DFT results

CoPt2Pd (P4/mmm, tetragonal) / EAM (force field) / elastic constant C44: 86.86 GPa / Hill-averaged Poisson ratio: 0.382 / v_L (polycrystal): 4.497 km/s / polycrystalline transverse sound velocity: 1.965 km/s / Debye temperature from elastic constants: 275.4 K
SnSi7 (R3) / PET-OMAD-S (machine-learned potential) / elastic constant C44: 47.78 GPa / Hill-averaged Poisson ratio: 0.245 / calculated Vickers hardness (empirical relation): 6.539 GPa / v_L (polycrystal): 6.120 km/s / polycrystalline transverse sound velocity: 3.559 km/s / Debye temperature from elastic constants: 439.5 K
ordered AlAs0.8Sb0.2 (I-4m2, tetragonal) / PET-MAD-S 1.6 (machine-learned potential) / elastic constant C44: 48.97 GPa / Hill-averaged Poisson ratio: 0.258 / calculated Vickers hardness (empirical relation): 5.597 GPa / v_L (polycrystal): 5.450 km/s / polycrystalline transverse sound velocity: 3.113 km/s / Debye temperature from elastic constants: 356.3 K
Ag5Cu4 (I4/mmm, tetragonal) / MACE-MPA-0 (machine-learned potential) / elastic constant C44: 57.62 GPa / Hill-averaged Poisson ratio: 0.380 / v_L (polycrystal): 3.742 km/s / polycrystalline transverse sound velocity: 1.647 km/s / Debye temperature from elastic constants: 222.2 K
Au2Ag2SnSb (R3m, rhombohedral) / PET-OMAD-S (machine-learned potential) / elastic constant C44: 10.18 GPa / Hill-averaged Poisson ratio: 0.459 / v_L (polycrystal): 2.922 km/s / polycrystalline transverse sound velocity: 0.807 km/s / Debye temperature from elastic constants: 97.79 K
NbCu2 (P6/mmm, hexagonal) / MACE-MPA-0 (machine-learned potential) / elastic constant C44: 35.48 GPa / Hill-averaged Poisson ratio: 0.351 / v_L (polycrystal): 5.474 km/s / polycrystalline transverse sound velocity: 2.622 km/s / Debye temperature from elastic constants: 364.3 K
Zr2WN3 (P-3m1, trigonal) / PET-OMat-S (machine-learned potential) / elastic constant C44: 179.6 GPa / Hill-averaged Poisson ratio: 0.340 / v_L (polycrystal): 6.396 km/s / polycrystalline transverse sound velocity: 3.149 km/s / Debye temperature from elastic constants: 467.4 K
MgPtIn (I4mm, tetragonal) / SevenNet-l3i5 (machine-learned potential) / elastic constant C44: 38.41 GPa / Hill-averaged Poisson ratio: 0.395
MnFe2Co (R-3m, rhombohedral) / MEAM (force field) / elastic constant C44: 43.52 GPa / Hill-averaged Poisson ratio: 0.362 / v_L (polycrystal): 5.575 km/s / polycrystalline transverse sound velocity: 2.591 km/s / Debye temperature from elastic constants: 382.1 K
AuCuIn2Te4 (I-42m) / GGA-PBEsol / elastic constant C44: 24.78 GPa / Hill-averaged Poisson ratio: 0.342 / v_L (polycrystal): 3.337 km/s / polycrystalline transverse sound velocity: 1.635 km/s / Debye temperature from elastic constants: 173.9 K
Hf3WAl2 (P-3m1, trigonal) / MACE-MPA-0 (machine-learned potential) / elastic constant C44: 69.74 GPa / Hill-averaged Poisson ratio: 0.298 / v_L (polycrystal): 4.712 km/s / polycrystalline transverse sound velocity: 2.526 km/s / Debye temperature from elastic constants: 318.8 K
Na2CdTiO4 (I-4, tetragonal) / SevenNet-l3i5+D3(BJ) (machine-learned potential) / elastic constant C44: 31.67 GPa / Hill-averaged Poisson ratio: 0.365 / v_L (polycrystal): 5.025 km/s / polycrystalline transverse sound velocity: 2.318 km/s / Debye temperature from elastic constants: 314.7 K
LaIn2Ge2 (P-3m1, trigonal) / MACE-MPA-0 (machine-learned potential) / elastic constant C44: 15.85 GPa / Hill-averaged Poisson ratio: 0.346 / v_L (polycrystal): 3.516 km/s / polycrystalline transverse sound velocity: 1.708 km/s / Debye temperature from elastic constants: 192.6 K
CaAuAs (P63mc) / LDA / elastic constant C44: 34.14 GPa / Hill-averaged Poisson ratio: 0.281 / v_L (polycrystal): 3.789 km/s / polycrystalline transverse sound velocity: 2.093 km/s / Debye temperature from elastic constants: 252.1 K
Sc2AlO (P6_3/mmc, hexagonal) / MACE-MPA-0 (machine-learned potential) / elastic constant C44: 82.14 GPa / Hill-averaged Poisson ratio: 0.242 / v_L (polycrystal): 7.573 km/s / polycrystalline transverse sound velocity: 4.418 km/s / Debye temperature from elastic constants: 582.2 K
InGaB2N4 (I-42m, tetragonal) / PET-OMAD-S (machine-learned potential) / elastic constant C44: 140.7 GPa / Hill-averaged Poisson ratio: 0.260 / calculated Vickers hardness (empirical relation): 20.03 GPa / v_L (polycrystal): 8.284 km/s / polycrystalline transverse sound velocity: 4.720 km/s / Debye temperature from elastic constants: 747.0 K